Simulation summary

At the PET-OMat-S (machine-learned potential) level, Ti2V2SiGe [No. 107] shows a bulk modulus B0 of 152 GPa.
According to r2SCAN meta-GGA, Pd7Cu [No. 69] has a mean atomic volume of 14.6 Å^3/atom.
At the AM05 level, AuSbO2 [No. 166] ((0001)-plane biaxial strain: -1%) shows a strain energy per atom of 0.967 meV atom⁻¹ and an average in-plane stress (tensile positive) of -0.894 GPa.
At the rVV10 level, C10H6Tl2F4N4 [No. 12] shows a calculated bandgap energy of 1.31 eV.
According to r2SCAN+D3(BJ), LaInSe3 [No. 160] has an electron band mass of 0.21 mₑ.
At the SCAN level, SrCaRu2O6 [No. 123] (remark: doubtful: the run may have ended in a false, metastable or unconverged electronic or spin state) shows a mean atomic volume of 11.9 Å^3/atom.
According to vdW-DF-cx, SrMgSn2O6 [No. 146] has a calculated smallest valence-to-conduction band gap at the same k-point of 2.776 eV.
According to PBEsol+SOC, PuSi3 [No. 221] (remark: not the ground state; doubtful) has a magnetization M of 0.78 μB per atom.
At the AM05 level, La2Li2HfZrPt4 [No. 21] shows a N(E) within ~0.2 eV of EF of 0.668 states/eV per atom.
According to rVV10, AlBi2Se4 [R-3m] has a mean atomic volume of 26.4 Å^3/atom.
At the CHGNet 0.3.0 (machine-learned potential) level, La3Y2LuO9 [No. 156] (-2.25% biaxial strain in (10-10), no Poisson relaxation) shows a strain energy per atom of 12.99 meV atom⁻¹ and an average in-plane stress (tensile positive) of -6.441 GPa.
According to PET-OMat-S (machine-learned potential), Mg4PdAg2 [R-3m] has a bulk modulus B0 of 57 GPa.
At the TASK level, Ba3SrPb2O8 [No. 38] shows a calculated smallest valence-to-conduction band gap at the same k-point of 2.162 eV.
At the DFT-LDA level, CTe2 [No. 60] ((001)-plane biaxial strain: +0.8%) shows a calculated bandgap energy of 1.13 eV.
At the SCAN level, BaTaNO2 [No. 123] shows a mean atomic volume of 13.8 Å^3/atom.
According to DFT-LDA, SnZrMoS6 [No. 156] has a N(E) within ~0.2 eV of EF of 0.239 states/eV per atom.